Simulation summary

ML GeS (structure type: SnS) (at -4% biaxial strain, in a form that is relaxed from a start with the two planes slid opposite ways, and the metals close together between the chalcogens, on the polar form's lattice) was studied in r2SCAN (remark: not checked against measurements; the gap closes away from the polar form, so it's sensitive to the k-mesh), where its relative energy E$_{rel}$ with the polar configuration as reference equals 106.95 meV per 4-atom cell.
the formation of Al(CH$_3$CH(CH$_2$)CH$_3$)* and CH$_2$CHCH$_2$* from Al(CH$_3$CH(CH$_2$)CH$_3$)(CH$_2$CHCH$_2$)* on the Ni$_2$Al$_3$(10-11) surface terminated by aluminum was studied in r²SCAN+rVV10//rev-vdW-DF2 (remark: the same calculation in rev-vdW-DF2 missed its lab check; the saddle has no imaginary mode on a rigid slab; the barrier may be too low, as DFT didn't follow the whole path), where its energy barrier for the surface reaction from the adsorbed initial state equals 0.21 eV.
Within DD-PBE0 on HSE06 geometries, a strontium–sulfur defect pair ($\mathrm{Sr_{Hf}}$–$\mathrm{S_{O}}$) in monoclinic HfO$_2$ (charge -1, spin 1/2, on the O site with 3 Hf at a mean 2.08 Å, about C1 symmetry, nucleus: S with 2 O at 2.33 to 2.56 Å, 3 Hf at 2.44 to 2.73 Å and 1 Sr at 2.92 Å, part of the defect and with the most spin) (remark: this charge is never the stable one; the isotropic part lacks core polarization) is found to have an isotropic ³³S hyperfine constant of 28.1 MHz and a ³³S anisotropic hf interaction constant b (A$_{parallel}$ = a$_{iso}$ + 2b) of 61.2 MHz.
The reaction Ge-S + HCl → Ge-Cl + H-S of one molecule with one Ge-S bond in amorphous phase of GeS$_2$ (in the transition-state structure for one 2.34 Å bond of the attacked GeS2 unit, selected for a low-energy TS, the leaving S bridging 2 Ge at an angle of 83°) was studied in r²SCAN+rVV10 (remark: a learned potential made the glass), where its attacked-Ge Bader charge equals 0.95 e, its Bader charge of the leaving sulfur equals -0.68 e, its QTAIM charge of the molecule's Cl atom equals -0.53 e and its Bader effective charge of the H atom that undergoes transfer equals 0.32 e.
Within rev-vdW-DF2, Mo(CO)4(ads) → Mo(CO)3(ads) + CO(ads) on Mo/Si-terminated t-MoSi2(110) (remark: this method missed its lab check; a ligand is bound by another atom than usual) is found to have an energy barrier for the surface reaction from the adsorbed initial state of 0.22 eV.
InGaZnO4 (R3m) with Hf on 4% of the In sites (4.9×10²⁰ cm⁻³) (crystal with Ga and Zn in separate layers, periodic array of neutral dopants, at the undoped r2SCAN lattice, site symmetry 3m, no spin-orbit coupling) was studied in LAK on r²SCAN geometries (remark: the same calculation in HSE06 missed its lab check; another form is close in energy, and other methods may prefer it), where its calculated E$_g$(charged) − E$_g$(neutral) for the undoped host with as many extra electrons in jellium equals 0.006 eV, its optical band gap widening (undoped host, same electron concentration, jellium background) equals 0.773 eV, its electron optical effective mass (undoped host, same electron concentration, jellium background) equals 0.359 m₀ and its unscreened plasma energy E$_p$ of the undoped host with an equal conduction-electron density on a uniform positive background equals 1.37 eV.
Within RPBE//r²SCAN+rVV10, the ligand transfer F* + BCl3 → Cl* + BFCl2, which hands Cl to a top Hf atom (originally bonded to 6 F; already with 1 Cl in place of as many F) on HfF$_4$(100) surface (1.52 nm² surface cell) (remark: not checked against measurements) is found to have an E(most strongly bound state found) − E(separated reactants) of 0.99 eV and a ΔE$_{rxn}$ from the most strongly bound state found to the separated products of -0.59 eV.
Within rev-vdW-DF2, the band of the bend of OH bonded to Si (mixed with the bend of OH bonded to Ru and Si; Si-O stretch of OH bonded to Si; the higher in wavenumber of 2 such; one mode per cell) at the reacting site before the step O-H* + O-Ru(C5H5)* → (O)2Ru* + CpH (earlier: RuCp2 binds at O-H and loses Cp as CpH) on amorphous SiO$_2$ with a surface OH density of 4.1 nm⁻² (cell area 1.5 nm²) (remark: such values missed their lab check in r2SCAN+rVV10; one small patch, and a learned potential made the glass) is found to have a ν̃_harm of 977 1/cm.
Within r2SCAN, potassium on the silicon site ($\mathrm{K_{Si}}$) in Ni$_2$Si (space group Pnma, #62) is found to have a Bader charge on K of 0.50 e, a μ(K) of 0 μB, a relaxation volume of 14.6 Å³, a nearest K–Ni separation of 2.48 Å and a nearest K–Si separation of 3.09 Å.
Selenium on the nitrogen site ($\mathrm{Se_{N}}$) in AlN (M$_{tot}$ = 0 μ_B at q = +1, M$_{tot}$ = 1 μ_B at q = 0) was studied in DD-r²SCAN, where its E(0/+) - E$_{VBM}$ equals 5.70 eV and its E$_{CBM}$ - E(0/+) equals 0.95 eV.
the aqueous reaction Si(OH)2(NH2)(N(SiH3)2) + H2O2 → Si(OH)2(NH2)(OOH) + SiH3(NHSiH3) (undissociated molecules at 1 mol/L in pure water, no explicit solvent) was studied in ωB97M-V/SMD//B3LYP-D4 (remark: checked against only a few measurements), where its Δ$_r$G(25 °C) equals -19.6 kJ/mol and its electronic energy of reaction equals -10.7 kJ/mol.
Within PBEsol ΔSCF on r²SCAN geometries, a vacancy–magnesium defect pair ($\mathrm{V_{As}}$–$\mathrm{Mg_{Ga}}$) in GaAs (charge -2, atom: Ga with 3 As at 2.51 to 2.63 Å and 1 Mg at 2.89 Å, 2.0 Å from the defect) (remark: such values missed their lab check, which had only other elements; one k-point can split like atoms by about 0.3 eV) is found to have a Ga 2p BE shift vs. pristine crystal of -1.03 eV.
Within HSE06, silver on the germanium site ($\mathrm{Ag_{Ge}}$) in hexagonal GeO$_2$ (remark: a further charge may be stable) is found to have a highest stable charge q of 3 e and a minimum stable charge state of -3 e.
Rhodium on the titanium site ($\mathrm{Rh_{Ti}}$) in macedonite (PbTiO$_3$) (at the chemical-potential limit giving the lowest formation energy, Δμ(Rh) = -0.62 eV, Δμ(Ti) = -7.84 eV (elemental references)) was studied in r²SCAN with HSE06 band edges (remark: the defect may not keep this charge in a larger cell; not checked against measurements), where its E$_f$(q = +3, E$_F$ = E$_{VBM}$) equals 1.11 eV.
An ordered monolayer of the phosphonic acid C18H39O3P (R-PO(OH)2 → RPO3H* + ½ H2, R = octadecyl) on clean Pt(111) single-crystal surface (areal density 4.28 nm⁻², 2-molecule supercell) was studied in rev-vdW-DF2 (remark: not checked against measurements), where its energy of reaction per attached molecule starting from the unfunctionalised substrate and the gas (negative if downhill) equals -2.21 eV, its monolayer formation energy per unit area from the uncoated surface and the gas (negative if favourable) equals -9.5 eV/nm² and its substrate workfunction (WF) before SAM deposition equals 5.98 eV.
Within r2SCAN, selenium on the sulfur site ($\mathrm{Se_{S}}$) in molybdenite (MoS$_2$) (space group P6$_3$/mmc, #194) (2H polytype, at the measured lattice, charge 0, atom: S with 3 Mo at 2.40 Å, 3.4 Å from the defect) is found to have a ground-state Bader charge of S of -0.63 e and a Δq$_{Bader}$(S) relative to the pristine bulk of -0.01 e.
Within LAK on r²SCAN geometries, an In atom (with a share of the trapped electrons; neighbours O at 2.11, 2.13, 2.18, 2.42 and 2.43 Å; nearest metal Ga at 2.63 Å; 3.1 Å from the defect) at interstitial H (charge -1; as a hydroxyl; nearest metals Ga at 2.5 Å, Ga at 2.5 Å, Ga at 2.6 Å, Ga at 2.6 Å and Ga at 2.9 Å) in amorphous oxide of In and Ga in the atomic ratio 1:5 (remark: such values missed their lab check, which had only other elements; a learned potential made the glass; metals trap two of the electrons, and in HSE06 such forms are almost never as stable as charge +1; includes a lasting rearrangement of the glass) is found to have a ¹¹⁵In NMR quadrupolar coupling parameter C_Q of 365 MHz and a η (EFG) of 0.57.
O_i in a-In$_2$O$_3$ (at a site where it relaxes in charge state 0 to a peroxide ion, with O–In bonds of 2.12 and 2.20 Å on one O and 2.17 and 2.21 Å on the other) was studied in HSE06 (relaxed in HSE06) (remark: a learned potential made the glass; not checked against measurements, and a related check on crystals missed; the RPA puts such levels lower in energy; one site in one model; includes a lasting rearrangement of the glass), where its E$_{CBM}$ - E(2−/0) equals 0.71 eV.
Within HSE06, a near-interface Si dangling bond backed by three Si, HfO$_2$ on Si(001) (0.6 Å into the Si from interface 1, the upper (001) face of Si against HfO2, total charge -1, reaction: Si-H + H in a bond of the channel → bare Si + H2) (remark: one path at one site in one model; the products have a lower arrangement; this method missed its lab check) is found to have an energy of the final state relative to the neutral dangling bond alone, H2 in the gas and an electron at the conduction edge of Si of 0.27 eV.
a 2-atom Pd cluster on Ir(111) (lowest form found, unreacted with the surface) was studied in r²SCAN+rVV10 (remark: this method missed its lab check; this method wrongly makes the bulk metal magnetic), where its formation energy per atom with respect to bulk metal equals 0.34 eV.
Within B3LYP-D4/C-PCM with 12 explicit outer waters, the [Y(C$_5$H$_7$O$_2$)(OH)(H$_2$O)$_5$]⁺ cation in water (square antiprismatic, singlet, ligand bound by 2 carbonyl O; ligand, in any protonation state: acetylacetonate) is found to have an average yttrium–carbonyl O bond length of 2.354 Å, an average Y–O(hydroxide) bond length of 2.272 Å, an average Y–OH₂ bond length of 2.464 Å, a H-bond count with outer waters (solute as donor) of 9 and a number of HOH···solute hydrogen bonds from the outer waters of 7.
Interstitial lithium at the 90° Shockley partial with an phosphorus core in GaP (space group F-43m, #216) (Burgers vector 1/6⟨112⟩, line along ⟨110⟩, glide plane (111), core structure: glide set, with the double-period reconstruction, one defect per 15.4 Å of line) was studied in r2SCAN, where its nearest-neighbour distance of Li in the bulk, charge state +1 equals 2.39 Å and its Löwdin atomic charge on Li in the bulk (q = +1) equals 0.77 e.
Within optB86b-vdW on r²SCAN geometries, vacancy-mediated rhodium diffusion in RuSi (space group Pm-3m, #221) (substitutional on the Ru site, paired with V_Ru) (remark: the same calculation in r2SCAN missed its lab check; an upper bound; sensitive to the numerical settings) is found to have a diffusion activation energy at constant vacancy concentration of 3.65 eV.
Within RPBE, a near-interface Si dangling bond backbonded to 2 Si + 1 O, SiO$_2$ on Si(001), model 3 (0.7 Å into the Si from interface 2, total charge 0, reaction: Si-H + HF → Si-F + H2) (remark: one path at one site in one model; an end point may not be fully relaxed; not checked against measurements) is found to have a ΔE$_{IS}$ relative to a lone neutral passivated DB and HF gas of 0.58 eV, an energy of the transition state with respect to a lone neutral passivated site and a free HF molecule of 1.77 eV and a reaction energy from isolated reactants to isolated products of -0.80 eV.
Within transition-state theory on RPBE//r²SCAN+rVV10, the reaction In(CH3)3(g) → In(CH3)2* + CH3* (dissociative adsorption) at two atoms of one trimer (bare As and bare As) on clean InAs(111)B-2×2 (1.92 nm² cell) (remark: r2SCAN+rVV10 missed its lab check on barriers) is found to have a log10 of the gas-surface reaction rate in s⁻¹ per free site at a reactant gas pressure of 1 Torr and 400 °C of -8.9, a log10 of the gas-surface reaction rate in s⁻¹ per free site at a reactant gas pressure of 1 Torr and 550 °C of -7.2 and a log10 of the gas-surface reaction rate in s⁻¹ per free site at a reactant gas pressure of 1 Torr and 700 °C of -6.0.
Within r2SCAN, Si-site Ta impurity at the basal 90° Shockley partial dislocation with C core in SiC (space group P6$_3$mc, #186) (4H polytype, Burgers vector 1/3⟨1-100⟩, line along ⟨11-20⟩, glide plane (0001), core structure: glide set, with the double-period reconstruction, one defect per 12.3 Å of line) (remark: not checked against measurements; an electronic state is unsure) is found to have a charge transition level ε(+1/-1) at the dislocation core, relative to the bulk VBM of 1.10 eV and a Fermi level above the bulk VBM at which the defect in the bulk changes between charge states +1 and 0 of 2.18 eV.
CuCl + GeH$_4$ → CuH + GeH$_3$Cl (gas-phase ligand exchange) was studied in PW6B95-D3(BJ)//ωB97X-D3(BJ) (remark: not checked against measurements), where its Δ$_r$H(298 K) equals 52.6 kJ/mol.
Within r²SCAN + T-matrix and Boltzmann transport, strontium at a substitutional site ($\mathrm{Sr_{Si}}$) in Si (charge state +1, 1 unpaired electron, off-center Sr, free-carrier scattering neglected, defect concentration 1×10²⁰ cm⁻³) (remark: this method missed its lab check on dopants that give free carriers; leaves out scattering by the defect's spin or reorientation; rough, as its spin state depends on the k-points; rough, as an atom is too loosely held to be harmonic) is found to have a mean phonon-defect scattering rate at 1 THz (force-constant perturbation only) of 0.77 ns⁻¹, a mean phonon-defect scattering rate at 1.5 THz (force-constant perturbation only) of 84 ns⁻¹, a mean phonon-defect scattering rate at 2 THz (force-constant perturbation only) of 24 ns⁻¹, a mean phonon-defect scattering rate at 3 THz (force-constant perturbation only) of 150 ns⁻¹, a mean phonon-defect scattering rate at 4 THz (force-constant perturbation only) of 200 ns⁻¹ and a mean phonon-defect scattering rate at 6 THz (force-constant perturbation only) of 190 ns⁻¹.
Iron on the indium site ($\mathrm{Fe_{In}}$) in ZnInGaO$_4$ (space group R3m, #160) (ordered cell, defect charge +1, 2S = 4) was studied in PBEsol (remark: its small supercell probably lowers the symmetry), where its shortest Fe–O interatomic distance equals 1.90 Å, its Fe–O stretching force constant for the nearest O atom equals 5.1 eV/Å², its interatomic distance r_Fe–O (2nd nearest O) equals 1.91 Å, its Fe–O stretching force constant for the 2nd nearest O atom equals 4.3 eV/Å², its 3rd shortest Fe–O interatomic distance equals 1.93 Å and its Fe–O bond-stretching force constant k (3rd closest O atom) equals 3.5 eV/Å².
Within r²SCAN with semicore states, a Ga atom (bonded to 5 O at 1.88 to 2.16 Å) in amorphous In-Ga-Zn oxide (In:Ga:Zn = 1:4:1) (defect-free, quenched sample 5) (remark: such values missed their lab check; a learned potential made the glass) is found to have a C_Q (e²qQ/h) of ⁷¹Ga of -17.3 MHz.
The reaction O-H* + ZnMe2 → O-ZnMe* + CH4 (first ligand exchange) on hydroxylated rutile SnO2(110), with 4.7 terminal OH and 4.7 bridging OH per nm² (1.29 nm² cell) was studied in rev-vdW-DF2//r²SCAN+rVV10 (remark: r2SCAN+rVV10 missed its lab check on barriers; sensitive to the slab's thickness), where its barrier height referenced to the adsorbed state equals 0.44 eV, its transition-state energy relative to the separated reactants equals 0.13 eV, its ΔE‡_rev (adsorbed products) equals 1.64 eV and its overall kinetic barrier for reaction and desorption (largest cumulative climb between any state and a later one) equals 0.44 eV.
Within r2SCAN, polar orthorhombic (Pca21) HfO2 with La on 12.5% of the cation sites and compensating vacancies on 3.12% of the O sites ((001) film at -2% biaxial strain, one quasi-random Hf28La4O62 cell, uniform polarization reversal with oxygen crossing the cation planes, through Pbcm) (remark: not checked against measurements; the polar phase is strongly distorted) is found to have a barrier height for polarization switching of 184.1 meV per formula unit, an energy of the polarization-reversed state with respect to the starting state, for a fixed dopant arrangement of 73.0 meV per formula unit and a spontaneous polarization P$_s$ (half the switched charge along c) of 77.9 μC/cm2.